rutile GeO2 in P42/mnm, antimony at the germanium position (Sb_{Ge}), +1 charge state, 1 × 10²⁰ defects per cm³, excluding scattering by free carriers, isotropic average
functional: PBEsol (partly with r2SCAN force constants) + T-matrix and Boltzmann transport
remark: the same calculation in r2SCAN missed its lab check on dopants that give free carriers; the defect's scattering is probably a little low
lattice thermal conductivity suppression (1 − κL/κL,0) at 300 K: 9.1 %
excess thermal resistivity at 300 K: 2.2 m K/kW

bare Si(100) in the p(2×2) buckled-dimer reconstruction, Ta atom (bonded to 5 Cl, and to Si of the surface) of intact adsorbed TaCl5, coverage 0.85 × 10¹⁴ cm⁻²
functional: HSE06 ΔSCF on r2SCAN+rVV10 geometries
remark: not checked against measurements; partly dissociated, with a bond stretched by over 18%; at best metastable, as a reacted form is lower; less sure, as electrons probably drifted into a level that the hole pulls down; less sure for a transition metal in a compound
Ta 4f7/2 chemical shift referenced to the tantalum atom bonded to 5 Cl in the free TaCl5 molecule: -3.16 eV

initially bare wurtzite ZnO(10-10) after substituting 2 F for each of 1.5 O per nm², periodic surface cell, 1.34 nm² in area
functional: r2SCAN+rVV10
remark: from a provisional projection
baseline mean ICOHP per surviving Zn–O back bond, prior to modification, surface Zn that goes on to bond 1 added F: -2.12 eV
mean ICOHP of remaining zinc–oxygen back bonds after the modification at surface Zn attached to 1 added F: -2.17 eV

CH3CH(CH3)N(a) → CH3C(CH3)N(a) + H(a) on the Al-terminated (001) face of θ-CuAl2
functional: harmonic transition-state theory on r2SCAN+rVV10//rev-vdW-DF2
remark: the same calculation in rev-vdW-DF2 missed its lab check on barriers
log10 of the forward rate constant in s⁻¹ at 200 °C: 3.6
log10 of the forward rate constant in s⁻¹ at 300 °C: 5.3
log10 of the forward rate constant in s⁻¹ at 400 °C: 6.4
common logarithm of the rate constant of the back reaction in s⁻¹ per site, at 300 °C and unit coverages: 12.9